{"formula": "zinc-blende gallium phosphide", "case": "Zn–Mg complex (Zn_Ga–Mg_Ga), charge -1, spin 1/2, about Cs symmetry, nucleus: P with 4 Ga at 2.35 to 2.37 Å, 3.73 Å from the atom with the most spin, mean of 2 alike", "xc": "PBEsol on HSE06 geometries", "remark": "probably depends on the cell's size", "net spin on the atom (in its Voronoi cell) [electrons]": 0.025}
{"formula": "4H-silicon carbide", "case": "Sc–Al complex (Sc_Si–Al_Si), 4H polytype, charge -1, spin 1/2, on the hexagonal site of Si and the quasi-cubic site of Si, about Cs symmetry, nucleus: Si with 4 C at 1.85 to 1.91 Å, 3.36 Å from the atom with the most spin, mean of 2 alike", "xc": "r2SCAN on HSE06 geometries", "net spin on the atom (in its Voronoi cell) [electrons]": -0.001}
{"formula": "rutile SnO2", "sg": "P42/mnm", "case": "Ga on Sn's site next to interstitial H, charge +1, spin 1/2, about C1 symmetry, nucleus: Sn with 6 O at 2.06 to 2.08 Å, 4.67 Å from the atom with the most spin", "xc": "r2SCAN on HSE06 geometries", "net spin on the atom (in its Voronoi cell) [electrons]": -0.001}
{"formula": "m-zirconium dioxide", "case": "Cl–Al complex (Cl_O–Al_Zr), charge -1, spin 1/2, on the O site with 3 Zr at a mean 2.09 Å, about C1 symmetry, nucleus: Zr with 7 O at 2.05 to 2.30 Å, 3.29 Å from the atom with the most spin", "xc": "r2SCAN on HSE06 geometries", "net spin on the atom (in its Voronoi cell) [electrons]": 0.044}
{"formula": "c-silicon", "case": "Be substitutional, charge -1, spin 1/2, about Cs symmetry, nucleus: Si with 4 Si at 2.36 to 2.37 Å, 5.8 Å from the atom with the most spin", "xc": "HSE06", "remark": "probably depends on the cell's size", "net spin on the atom (in its Voronoi cell) [electrons]": 0.028, "net s spin on the atom (in its PAW sphere) [electrons]": 0.001, "net p spin on the atom (in its PAW sphere) [electrons]": 0.013, "net d spin on the atom (in its PAW sphere) [electrons]": 0.001}
{"formula": "o-hafnia", "sg": "Pca21", "case": "vacancy–C complex (V_O–C_O), charge +1, spin 1/2, on the O site with 4 Hf at a mean 2.18 Å and the O site with 4 Hf at a mean 2.18 Å, about C1 symmetry, nucleus: Hf with 7 O at 2.02 to 2.25 Å, 4.45 Å from the atom with the most spin", "xc": "PBEsol on HSE06 geometries", "remark": "this charge is never the stable one; the electron may be partly the host's own", "net spin on the atom (in its Voronoi cell) [electrons]": 0.009}
{"formula": "cubic yttria", "case": "Cl-on-O substitution, charge -1, spin 1, about C1 symmetry, nucleus: Y with 6 O at 2.23 to 2.37 Å, 3.53 Å from the atom with the most spin, mean of 2 alike", "xc": "PBEsol on HSE06 geometries", "net spin on the atom (in its Voronoi cell) [electrons]": 0.135}
{"formula": "hafnium silicate", "sg": "I41/amd", "case": "vanadium-on-Hf substitution, charge 0, spin 1/2, about D2d symmetry, nucleus: Hf with 8 O at 2.11 to 2.27 Å, 3.58 Å from the atom with the most spin, mean of 4 alike", "xc": "DD-PBE0 on HSE06 geometries", "net spin on the atom (in its Voronoi cell) [electrons]": 0.000}